DFT results

[r2SCAN+rVV10] W3MoTe2Se2S4 (P3m1): Bader partial charge averaged over W sites = 1.10 e, Bader partial charge averaged over Mo sites = 1.35 e, Bader partial charge averaged over Te sites = -0.29 e, Bader partial charge averaged over Se sites = -0.59 e, Bader partial charge averaged over S sites = -0.72 e
[DFT-r2SCAN] CeFeRhSi2 (I-4m2): shortest Fe–Si bond length = 2.36 Å, shortest Rh–Si bond length = 2.36 Å, shortest Ce–Si bond length = 3.16 Å
[DFT-r2SCAN] Ta₅Cr₄Mn (#123): calculated energy band gap = 0.0 eV
[r2SCAN+rVV10] Ca3PuBr8 (R-3m): Js = 0.18 T
[r2SCAN+U] Sr3Nb2MoO9 (P-3m1): shortest Nb–O bond length = 1.96 Å, shortest Mo–O bond length = 2.07 Å, shortest Sr–O bond length = 2.84 Å
[r2SCAN+rVV10] Cs₃Sb₂Br₉ (cesium antimony bromide) (#164): E_above_hull = 0.0 meV per atom, crystal binding energy relative to isolated atoms = 2.87 eV/atom, ρ_calc = 4.41 g/cm³, ΔHf (incl. SOC) = -1.342 eV/atom
[DFT-r2SCAN] Hf₅NbC₅ (#12): mean imaginary part of the interband dielectric function from 800 to 2500 nm = 22
[r2SCAN+U] ZnCoO(PO₄) (#2): m*_DOS (electrons) = 5.5 m₀, effective conduction band density of states (300 K) = 3.2e+20 per cm³, energy separation to the next conduction band of the same spin = 0.03 eV, hole effective mass mp* = 4.2 m₀, density of states effective mass of holes = 6.5 m₀, effective density of states in the valence band at 300 K = 4.2e+20 per cm³
[DFT-r2SCAN] MgHf₂Pt₉ (#123): bulk modulus = 233 GPa
[DFT-HSE06] Li₂BaV₂O₇ (#155): calculated minimum direct energy gap = 5.13 eV, calculated SOC-corrected band gap = 5.10 eV
[DFT-r2SCAN] SrPdZrS₃ (#11): Zr quadrupolar coupling constant CQ (absolute value) = 23.4 MHz, maximum zirconium nuclear quadrupole resonance (NQR) frequency = 6.45 MHz
[DFT-r2SCAN] V₂Cr₃Ge (#194): Bader partial charge averaged over V sites = 0.83 e, Bader partial charge averaged over Cr sites = -0.18 e, Bader partial charge averaged over Ge sites = -1.13 e
[DFT-r2SCAN] MgRhZn (Amm2): number of 4d electrons per rhodium atom in filled states = 8.9, Rh 4d-band center vs. EF (occupied states) = -2.14 eV, number of 3d electrons per zinc atom in filled states = 10, Zn 3d-band center vs. EF (occupied states) = -7.23 eV
[DFT-r2SCAN] Mg₂Ag₇Sn₂ (#12), 119Sn Mössbauer spectrum: Sn isomer shift relative to CaSnO₃ or SnO₂ = 1.96 mm/s, Mössbauer quadrupole splitting of tin = -0.59 mm/s, electric field gradient Vzz at Sn = 7.08 ×10²¹ V/m², tin electric field gradient (EFG) asymmetry parameter = 0.23
[DFT-r2SCAN] ScHfIrCu (F-43m): atomic volume = 17 Å^3/atom
[DFT-r2SCAN] Ca₂AgAl₄Si₃ (#115): wavelength of the dip in R(λ) = 570 nm, reflectance R(λ_dip) = 52 %
[r2SCAN+rVV10] CsUV3O11 (P21/c): E_above_hull = 0.0 meV per atom, crystal binding energy relative to isolated atoms = 6.08 eV/atom, ρ_calc = 5.04 g/cm³, ΔHf (incl. SOC) = -2.774 eV/atom
[r2SCAN+U shifted to the HSE06 gap] Sr₃Co₂O₆ (#15): direct-transition absorption onset at α = 1 × 10⁴ cm⁻¹ = 2.92 eV, calculated absorption threshold measured from the band-gap energy = 0.16 eV, direct-transition absorption onset at α = 10 × 10⁴ cm⁻¹ = 3.38 eV, direct absorption coefficient at 589 nm = 0.00 per μm, photovoltaic efficiency limit of a 0.5 μm film from direct optical transitions = 5.9 %
[r2SCAN+rVV10] Mg₂GeBi (#160): average QTAIM atomic volume of Mg = 7.2 Å³, average QTAIM atomic volume of Ge = 38.0 Å³, average QTAIM atomic volume of Bi = 44.6 Å³
[r2SCAN + SOC] Sr₄SnSe₅ (#79): spin splitting of the valence band = 0.00 meV, conduction band spin-splitting energy = 0.00 meV
[r2SCAN + SOC] PdC₁₀N₂H₈Br₂Cl₂ (#2): spin splitting of the valence band = 0.00 meV, valence-band spin-splitting constant = 0.00 eV Å, conduction band spin-splitting energy = 0.00 meV, linear spin-splitting coefficient of the conduction band = 0.00 eV Å
[DFT-r2SCAN] Pd₃Au₃In (#166): ωp = 4.49 eV, Fermi velocity vF (rms) = 7.12 ×10⁵ m/s, resistivity–mean free path product (ρλ) = 18.4 ×10⁻¹⁶ Ω m², minimum plasma frequency = 3.85 eV, ωp,max = 4.78 eV, product of resistivity and electron mean free path along the most favourable axis = 16.4 ×10⁻¹⁶ Ω m²
[r2SCAN+U] PuOF2 (C2/c): magnetic moment per atom = 1.0 μB per atom
[DFT-r2SCAN] ScNi4Cd (F-43m): imaginary part of the interband dielectric function at 0.5 eV = 85, imaginary part of the interband dielectric function at 0.75 eV = 75, imaginary part of the interband dielectric function at 1 eV = 42, imaginary part of the interband dielectric function at 1.25 eV = 44, imaginary part of the interband dielectric function at 1.5 eV = 36, imaginary part of the interband dielectric function at 2 eV = 15